GdNiO3 (space group Pnma), (100) surface, 5.5 Å film | r2SCAN | max. atomic spin moment m<sub>s</sub> 6.909 Bohr magnetons
SnSrS<sub>2</sub>(001) slab (space group P2<sub>1</sub>/m, monoclinic), 11.8 Å slab | r2SCAN | surface energy γ 0.4 J/m^2
ZrSe<sub>2</sub> (space group P6<sub>3</sub>/mmc, hexagonal), neutral V<sub>Zr</sub> (site 2 of 2), 36-atom host supercell | GFN1-xTB (tight binding) | calculated HOMO-LUMO gap 0.117 eV
RhGa<sub>8</sub>Se<sub>7</sub> (space group P-3m1, trigonal), dopants far apart | r2SCAN (remark: doubtful: it includes the strain energy of another functional's geometry) | defect–defect interaction energy (negative if attractive) -1.151 eV
Hg<sub>2</sub>Cd<sub>3</sub>STe<sub>4</sub>(11-20) slab (space group R3m, rhombohedral), 6.8 Å slab | LDA | ionization potential 5.4 eV
NbTiC<sub>2</sub> (space group P4/mmm, tetragonal), neutral V<sub>Ti</sub>, 32-atom host supercell | r2SCAN | D(E) averaged from about 0.4 eV below to about 0.4 eV above E<sub>F</sub> 0.252 states/eV per atom
Al<sub>3</sub>GaInAs<sub>5</sub> (space group Cm, monoclinic), neutral V<sub>As</sub> (site 2 of 5), 30-atom host supercell | r2SCAN (remark: doubtful) | total spin moment m<sub>s</sub> of the cell 0.333 Bohr magnetons | max. atomic spin moment m<sub>s</sub> 0.044 Bohr magnetons
Ga<sub>3</sub>RhLa<sub>4</sub> (space group Pmm2, orthorhombic), Zr<sub>La</sub> (next to 7 Ga), substituted fraction x = 1/16 | r2SCAN | D(E) averaged from about 0.4 eV below to about 0.4 eV above E<sub>F</sub> 0.854 states/eV per atom
WK<sub>3</sub>S<sub>4</sub> (space group I-43m, cubic), neutral V<sub>K</sub>, 32-atom host supercell | HSE06 | D(E) averaged from about 0.4 eV below to about 0.4 eV above E<sub>F</sub> 0.472 states/eV per atom
Ga<sub>5</sub>PtCa (space group P4/mmm, tetragonal), Cd<sub>Ga</sub> (12-fold site), substituted fraction x = 1/20 | SCAN+rVV10 | D(E) averaged from about 0.4 eV below to about 0.4 eV above E<sub>F</sub> 0.284 states/eV per atom
CuAgAs2O4 (space group P1) | r2SCAN | formation enthalpy -0.9 eV atom⁻¹
ZrNa<sub>2</sub>Se<sub>3</sub>(010) slab (space group C2/m, monoclinic), 17.9 Å slab | HSE06 | calculated direct band gap 1.863 eV